Calculated properties

formula  case  functional  remark  minimum fluorine–boron separation r_min [angstrom]  minimum fluorine–phosphorus separation r_min [angstrom]  F–P distance to the 2nd nearest P atom [angstrom]  F–B distance to the 2nd nearest B atom [angstrom]  3rd shortest F–B interatomic distance [angstrom]
cubic boron phosphide  fluorine interstitial defect (F_i), charge +1  r²SCAN  its structure depends on the supercell's size  1.50  1.65  2.39  2.46  2.61